First-principles data

We ran ωB97M-V//ωB97X-D3(BJ) on the gas-phase dissociative ionization e⁻ + InMe(iPr) → In(iPr)⁺ + CH3 + 2 e⁻ (remark: not checked against measurements) and found that its thermochemical threshold energy at 0 K is 7.82 eV.